rev-vdW-DF2 gives the band of the O-H stretch of hydrogen-bonded OH bonded to Si (one mode per cell) at the reacting site after the step O-SiMe3* + AlMe2(OiPr) → O-AlMe(OiPr)* + SiMe4 (earlier: SiMe3(NMe2) binds at O-H and loses NMe2 as HNMe2) on α-cristobalite SiO2(101) with a single-silanol density of 4.9 nm⁻² (supercell cross-section 1.6 nm²) (remark: the product may have lower forms) a mean bond length ⟨r⟩ of the stretching bonds of 1.023 Å.
GGA-PBEsol predicts that the band of the C-H stretch of CH3 bonded to N (the lower in wavenumber of 2 such; one mode per cell) at the reacting site after the step SiMe3(NMe2) → SiMe3* + NMe2* on clean (110) surface of molybdenum (supercell cross-section 1.1 nm²) (remark: the product may have lower forms) has a mean bond length ⟨r⟩ of the stretching bonds of 1.120 Å.
rev-vdW-DF2 predicts that the band of the antisymmetric Si-H stretch of SiH2 bonded to two Si (one mode per cell) at the reacting site after the step Si2H6(g) → Si2H5* + H* (at two neighbouring top atoms (bare Si and bare Si)) on Si(111) covered with hydrogen except at the reacting site (supercell cross-section 1.2 nm²) (remark: the product may have lower forms) has a mean bond length ⟨r⟩ of the stretching bonds of 1.502 Å.
GGA-PBEsol predicts that the band of the C-C stretch of CH bonded to two C and Hf (mixed with the bend of CH bonded to two C and Hf; C-C stretch of CH3 bonded to C; the highest in wavenumber of 3 such; one mode per cell) at the reacting site after the step N-H* + Hf(MeCp)2Me(OMe) → N-Hf(MeCp)2(OMe)* + CH4 on β-Si3N4(0001) functionalized with NH2 at 6.0/nm² and NH at 6.0/nm² (supercell cross-section 1.5 nm²) (remark: the product may have lower forms) has a mean bond length ⟨r⟩ of the stretching bonds of 1.418 Å.
r2SCAN+rVV10 predicts that the band of the antisymmetric Zn-O stretch of O bonded to Al and two Zn (one mode per cell) at the reacting site after the step O-AlCl2* + H2O → O-AlCl(OH)* + HCl (earlier: AlCl3 monomer binds at O-H and loses Cl as HCl) on amorphous InGaZnO4 with 6.9 OH per nm² (1.2 nm² cell) (remark: one small patch, and a learned potential made the glass; the product may have lower forms) has a mean bond length ⟨r⟩ of the stretching bonds of 1.943 Å.
GGA-PBEsol predicts that the band of the Si-H stretch of SiH bonded to three Ru (one mode per cell) at the reacting site after the step SiH3* → SiH2* + H* (earlier: SiH4 dissociates at its bond to H) on clean (0001) surface of ruthenium (supercell cross-section 1.0 nm²) (remark: other bonds also changed, which the equation doesn't show; the product may have lower forms) has a mean bond length ⟨r⟩ of the stretching bonds of 1.506 Å.
r2SCAN+rVV10 predicts that the band of the antisymmetric C-H stretch of CH2 bonded to C and Si (mixed with the antisymmetric C-H stretch of CH2 bonded to two C; one mode per cell) at the reacting site after the step O-H* + Si(nPr)Cl3 → O-Si(nPr)Cl2* + HCl on OH-covered monoclinic HfO2(-111) (2.3 terminal OH nm⁻², 2.3 bridging OH nm⁻²) (supercell cross-section 1.3 nm²) (remark: the product may have lower forms) has a mean bond length ⟨r⟩ of the stretching bonds of 1.097 Å, an interatomic force constant along the bond axis, from the Cartesian Hessian of 29.1 eV/Å² and a relative contribution of the named vibration to the band of 61 %.
r2SCAN+rVV10 predicts that the band of the symmetric Si-C stretch of CH3 bonded to Si and W (one mode per cell) at the reacting site after the step SiMe3(NMe2) → SiMe3* + NMe2* on clean (110) surface of tungsten (supercell cross-section 1.1 nm²) (remark: the product may have lower forms) has a mean bond length ⟨r⟩ of the stretching bonds of 1.917 Å and an interatomic force constant along the bond axis, from the Cartesian Hessian of 10.0 eV/Å².